r2SCAN with independent particles and HSE06's gap, at 1550 nm gives rhombohedral Pt2KS3 (space group R-3m) (gap: HSE06, wavelength: 1550, thickness: 500) a refractive index at 1550 nm (for photon energies below the direct gap) of 2.80 and an optical birefringence at λ = 1550 nm (provided ħω is below the direct bandgap) of 0.636.